DFT results

1. ZnMgSi2As4 (I-4, No. 82), -2.4% uniaxial strain along [110]: r²SCAN hole effective mass (harmonic mean over directions) 0.237 m_0, strain energy 4.123 meV atom⁻¹, uniaxial tensile stress (negative in compression) -2.463 GPa
2. SnAg (Pm-3m, No. 221): MACE-MPA-0 (machine-learned potential) elastic constant C11 43.28 GPa, elastic constant C12 51.34 GPa, elastic constant C44 5.63 GPa